Compound, System, Method, Remark, Electronic contribution to the mean static polarizability [Å3]
gaseous GeCp(OH), name: (cyclopentadienyl)(hydroxo)germanium, ωB97M-V without VV10//ωB97X-D3(BJ), not checked against measurements, 13.9
gaseous AsMe2(NHMe), name: dimethyl(methylamino)arsine, ωB97M-V without VV10//ωB97X-D3(BJ), not checked against measurements, 12.0